Within r²SCAN, Zr2CoSn2 [No. 12] is found to have a magnitude of m_s(Co) with SOC of 1.23 μB.